Computed values

According to r²SCAN+rVV10, cobalt adatom on a free-standing trigonal-prismatic (2H) WSe2 monolayer (remark: such values missed their lab check) has a donor level (+1/0) above E_v of 0.75 eV, a donor level (+1/0) below E_c of 0.95 eV, an ε(+1/0) vs. vacuum of -4.60 eV, an acceptor level (0/-1) above E_v of 1.67 eV, an acceptor level (0/-1) below E_c of 0.04 eV and an ε(0/-1) vs. vacuum of -3.68 eV.
At the r²SCAN level, the Mg-Sn pair (Mg_Si–Sn_Si) in α-quartz silicon(IV) oxide (total spin moment of 1 μB in the +1 charge state and 0 μB in the 0 charge state) (remark: it has rearranged away from the named sites; the same atoms are lower as another defect; this method missed its lab check) shows a donor level (+1/0) above E_v of 0.78 eV and a donor level (+1/0) below E_c of 5.82 eV.
According to HSE, Bi on W's site in 2H-WS2 in P63/mmc (remark: not converged with the cell's size; spin-orbit coupling matters here, and is left out; a charge may not be stable; a lower state may be missing; this method missed its lab check) has a double acceptor level (-1/-2) above E_v of 1.30 eV and a double acceptor level (-1/-2) below E_c of 0.29 eV.
At the HSE level, O interstitial in amorphous In-Ga-Zn-O (In:Ga:Zn = 1:4:1) (at a site where it rests at charge 0 as a peroxide ion, with O bonded to Ga at 1.84 Å, Zn at 2.04 Å, and O bonded to In at 2.22 Å, Ga at 2.28 Å) (remark: a learned potential made the glass; not checked against measurements, and a related check on crystals missed; one site in one model; includes a lasting rearrangement of the glass) shows a transition level (0/-2) above E_v of 1.19 eV.
According to HSE, substitutional O (O_C) in carbon in No. 227 (remark: the host's gap may be too narrow) has a double donor level (+2/+1) above E_v of 0.34 eV, a double donor level (+2/+1) below E_c of 4.95 eV, a donor level (+1/0) above E_v of 2.02 eV, a donor level (+1/0) below E_c of 3.28 eV, an acceptor level (0/-1) above E_v of 4.14 eV and an acceptor level (0/-1) below E_c of 1.16 eV. Experiment gives C60 (Fm-3m) a defect level below the conduction band of 0.3 eV (film, for O, acceptor-like recombination centre).
At the HSE level, an As atom occupying a Be lattice site (As_Be) in bromellite (beryllium monoxide) (remark: the host's gap may be too narrow) shows a transition level (-1/-3) above E_v of 7.15 eV and a transition level (-1/-3) below E_c of 2.42 eV.
According to HSE, interstitial C (C_i) in beta-gallia (spin-polarized, total moment 1 μB at charge state +1 and 0 μB at charge state 0, not the lowest-energy structure but a metastable one at charge state +1) (remark: one charge is never the lowest (negative U)) has a donor level (+1/0) above E_v of 2.84 eV and a donor level (+1/0) below E_c of 1.36 eV.
At the dielectric-dependent range-separated hybrid r²SCAN level, the W adatom defect in free-standing monolayer WSi2N4 (remark: such values missed their lab check) shows a donor level (+1/0) above E_v of 1.28 eV, a donor level (+1/0) below E_c of 1.98 eV, an ε(+1/0) vs. vacuum of -4.51 eV, an acceptor level (0/-1) above E_v of 2.45 eV, an acceptor level (0/-1) below E_c of 0.81 eV and an ε(0/-1) vs. vacuum of -3.34 eV.
At the HSE level, Be on Mo's site in 2H-MoS2 in P63/mmc shows an acceptor level (0/-1) above E_v of 0.35 eV, an acceptor level (0/-1) below E_c of 1.10 eV, a double acceptor level (-1/-2) above E_v of 0.96 eV and a double acceptor level (-1/-2) below E_c of 0.49 eV.
At the HSE level, interstitial Zr inside the layer in free-standing monolayer 1T-ZrSe2 (remark: a shallow level, mostly set by the cell's size; depends on the cell's size; the same atoms are lower as another defect; such values missed their lab check) shows a donor level (+1/0) above E_v of 1.03 eV, a donor level (+1/0) below E_c of 0.18 eV and an ε(+1/0) vs. vacuum of -5.15 eV.
At the DD-r²SCAN level, a Ta atom occupying a Si lattice site (Ta_Si) in beta-trisilicon tetranitride (total spin moment of 1 μB in the -2 charge state and 0 μB in the -3 charge state) shows a triple acceptor level (-2/-3) above E_v of 6.08 eV and a triple acceptor level (-2/-3) below E_c of 0.87 eV.
According to r²SCAN, a Sn atom occupying a Si lattice site (Sn_Si) in disilicon dinitride oxide in No. 36 (total spin moment of 0 μB in the 0 charge state and 1 μB in the -1 charge state) (remark: one charge is never the lowest (negative U); this method missed its lab check) has an acceptor level (0/-1) above E_v of 4.32 eV and an acceptor level (0/-1) below E_c of 1.31 eV.